First-principles data

We ran PET-OMat-S (machine-learned potential) on a (1 1 0)-oriented surface of SnPdTh (F-43m) (d_slab = 7.1 Å) and found that its surface energy σ is 1.21 J m⁻². When the (100) surface of β-Ga2O3 (C2/m) (6.1 Å film) is calculated with PBE, the theoretical bandgap energy is 2.07 eV. Measurements on bulk Ga2O3 (β, C2/m) find an optical gap of 4.7 eV (single crystal, (100) face, UV transmission).